Computed values

- Zr3S2Se4 in P-3m1, no. 164, with the lattice vectors of Pt3S2Se4: optB88-vdW DOS near E_F (about ±0.2 eV) 0.174 states/eV per atom
- HgZn3STe3 in P3m1, no. 156, (10-10) biaxial strain, ε_∥ = +2.4%, ε_⊥ = 0: r2SCAN elastic strain energy 11.29 meV atom⁻¹, mean in-plane normal stress in the tension-positive convention 2.537 GPa
- Sn3SiGe in R3m, no. 160: HISS average volume per atom 29 Å3/atom
- ZrGe5N8 in R-3m, no. 166: r2SCAN calculated minimum direct energy gap 1.281 eV
- Al3NAs2 in I-4m2, no. 119: GW (G0W0 from HSE06) calculated E_g 1.3 eV
- PdRuGe (palladium ruthenium germanide) in P63/mmc, no. 194: r2SCAN DOS near E_F (about ±0.2 eV) 0.728 states/eV per atom, Drude ħω_p (rms average over x, y and z) 4.112 eV, intraband plasma frequency ω_p (E ∥ c) 4.371 eV, direction-averaged ρλ 11.43 10⁻¹⁶ Ω m², in-plane ρλ product 14.01 10⁻¹⁶ Ω m², ρ_0 × λ (∥ c) 8.349 10⁻¹⁶ Ω m²
- InAl3Sb4 (indium aluminum antimonide) in I-42m, no. 121: PET-OMat-S+D3(BJ) (machine-learned potential) E_form 0.0 eV per atom
- intermetallic TaAl2 in P6/mmm, no. 191, with the lattice vectors of ZrAl2: PBEsol DOS near E_F (about ±0.2 eV) 1.020 states/eV per atom, mean Fermi speed 3.604 10⁵ m/s